- oxygen on Pt(111) at +1% strain: HSE06 (VASP, free layers: 3, k points: 12, layers: 6) adsorption energy of oxygen at a coverage of 1/4 ML -1.27 eV, work-function change Δφ at 1/4 monolayer 0.23 eV
- chemisorbed oxygen on two monolayers of Co on Cu(111) at -4% strain: the mean of r2SCAN and BEEF-vdW adsorption energy of oxygen at a coverage of 1/4 ML -2.42 eV, differential Ead of O (θ from 1/4 to 1/2 ML) -1.62 eV, layer inversion energy for the two outermost layers under adsorbed oxygen 0.00 eV/atom
- chemisorbed O on 1 ML Rh/Os(0001) strained by -1.3%: BEEF-vdW (VASP, free layers: 2, k points: 12, layers: 4, spin orbit: False) adsorption energy of oxygen at a coverage of 1/4 ML -1.72 eV, vertical vibrational frequency of oxygen at a coverage of 1/4 monolayer 460 cm-1
- chemisorbed O on 1 ML Ir/Cu(111) strained by +6%: the mean of r2SCAN and BEEF-vdW adsorption energy of oxygen at a coverage of 1/4 ML -1.90 eV, differential Ead of O (θ from 1/4 to 1/2 ML) -1.29 eV, differential O adsorption energy from 1/2 to 1 ML -0.23 eV, work-function change Δφ at 1/4 monolayer 0.15 eV, vertical vibrational frequency of oxygen at a coverage of 1/4 monolayer 532 cm-1, layer inversion energy for the two outermost layers under adsorbed oxygen -0.056 eV/atom
- O* on strained Zr(0001) (ε = +1%): HSE06 (our DFT code, free layers: 2, k points: 12, layers: 4) adsorption energy of oxygen at a coverage of 1/4 ML -6.27 eV, work-function change Δφ at 1/4 monolayer -0.30 eV
- oxygen on Fe(110): r2SCAN (VASP, four layers) adsorption energy of oxygen at a coverage of 1/4 ML -3.67 eV
- oxygen on a monolayer of Ni on Co(0001) at -3% strain: the mean of r2SCAN and BEEF-vdW adsorption energy of oxygen at a coverage of 1/4 ML -2.04 eV, work-function change Δφ at 1/4 monolayer 1.05 eV, layer inversion energy for the two outermost layers under adsorbed oxygen -0.14 eV/atom
- chemisorbed O on 1 ML Ni/Cu(111) strained by +3%: the mean of r2SCAN and BEEF-vdW adsorption energy of oxygen at a coverage of 1/4 ML -2.74 eV, differential Ead of O (θ from 1/4 to 1/2 ML) -2.01 eV, differential O adsorption energy from 1/2 to 1 ML -0.62 eV, work-function change Δφ at 1/4 monolayer 0.71 eV, vertical vibrational frequency of oxygen at a coverage of 1/4 monolayer 433 cm-1, layer inversion energy for the two outermost layers under adsorbed oxygen 0.36 eV/atom
- chemisorbed O on 1 ML Pd/Rh(111) strained by +2%: the mean of r2SCAN and BEEF-vdW adsorption energy of oxygen at a coverage of 1/4 ML -1.06 eV, vertical vibrational frequency of oxygen at a coverage of 1/4 monolayer 438 cm-1, layer inversion energy for the two outermost layers under adsorbed oxygen -0.12 eV/atom
- chemisorbed oxygen on two monolayers of Zn on Cu(111) at +2.7% strain: r2SCAN (our DFT code, four layers) adsorption energy of oxygen at a coverage of 1/4 ML -1.68 eV, differential Ead of O (θ from 1/4 to 1/2 ML) -1.49 eV
- O adsorbed on monolayer Mo on W(110): BEEF-vdW (VASP, free layers: 2, k points: 12, layers: 4) adsorption energy of oxygen at a coverage of 1/4 ML -4.14 eV, vertical vibrational frequency of oxygen at a coverage of 1/4 monolayer 468 cm-1
- O on a monolayer Rh skin over a Ru interlayer on Rh(111): r2SCAN (our DFT code, free layers: 2, layers: 4) adsorption energy of oxygen at a coverage of 1/4 ML -1.90 eV, differential Ead of O (θ from 1/4 to 1/2 ML) -1.36 eV
- oxygen on Sc(0001): r2SCAN (our DFT code, free layers: 2, k points: 12, layers: 4) adsorption energy of oxygen at a coverage of 1/4 ML -6.84 eV
- O* on strained Re(0001) (ε = +2%): RPA (GPAW) adsorption energy of oxygen at a coverage of 1/4 ML -3.93 eV, differential Ead of O (θ from 1/4 to 1/2 ML) -3.92 eV
- chemisorbed O on 1 ML Re/Pt(111) strained by -3%: r2SCAN (VASP) adsorption energy of oxygen at a coverage of 1/4 ML -3.25 eV, differential Ead of O (θ from 1/4 to 1/2 ML) -3.22 eV, differential O adsorption energy from 1/2 to 1 ML -2.92 eV
- oxygen on a monolayer of Hf on Nb on Hf(0001): BEEF-vdW (VASP, free layers: 2, k points: 12, layers: 4) adsorption energy of oxygen at a coverage of 1/4 ML -6.15 eV